{"compound": "Ru", "space_group": "P63/mmc", "system": "under a constant hydrostatic pressure of 4 GPa, in tension along [2-1-10], other stresses relaxed, stress and strain counted from the hydrostatic state", "method": "DFT (r2SCAN)", "effective elastic modulus of the slowest sound wave at tensile strain ε = 10% [GPa]": 65.3}
{"compound": "a-SiO2 (4.1 OH/nm²)", "system": "reaction [C7H17NO2Si]H* + MoCl5 → [C7H17NO2Si]MoCl4* + HCl at a full inhibitor layer of (3-aminopropyl)triethoxysilane (bound by APTES + H* → SiC7H18NO2* + C2H6O; 1.4 per nm²), 1.45 nm² supercell, gas pressure 10 Pa", "method": "transition-state theory on r2SCAN+rVV10", "remark": "not checked against measurements; an unconfirmed saddle; one patch of a glass that a learned potential made; the slab has a lower form; with estimated vibrations", "Arrhenius activation energy for reaction from the adsorbed state (400 °C) [eV]": 0.32, "log10 of the first-order pre-exponential factor for reaction of the adsorbed species in s⁻¹ at 400 °C": 12.8, "log10 of the first-order rate constant for reaction of the adsorbed species, in s⁻¹, at 400 °C": 10.4, "log10(k_rev/s⁻¹) at 400 °C": 9.3, "log10 of the reaction probability per impingement at T = 400 °C": -2.4}
{"compound": "neutral P atom interacting with a neutral Ar atom in vacuum", "system": "lowest electronic state found, unrestricted calculation", "method": "scalar-relativistic r2SCAN", "difference between the numbers of majority- and minority-spin electrons at 0.45 Å": 1, "difference between the numbers of majority- and minority-spin electrons at 0.5 Å": 1, "difference between the numbers of majority- and minority-spin electrons at 0.6 Å": 1, "difference between the numbers of majority- and minority-spin electrons at 0.7 Å": 1, "difference between the numbers of majority- and minority-spin electrons at 0.8 Å": 3, "difference between the numbers of majority- and minority-spin electrons at 0.9 Å": 3}
{"compound": "rutile TiO2 with 2 Y for Ti and 1 O vacancy in 8 formula units", "system": "lowest arrangement found, (001) film at +2% biaxial strain, space group Imm2", "method": "r2SCAN+rVV10", "remark": "not checked against measurements", "normalized projection of the VBM onto O atoms": 0.99, "Ti character of the CBM": 0.93, "O character of the CBM": 0.05}